First-principles data

Task: estimate the OFR2 result for Fe7Ga [I4/mmm] ((110) in-plane biaxial strain of +1.5%).
Answer: net moment 2.1 μB/atom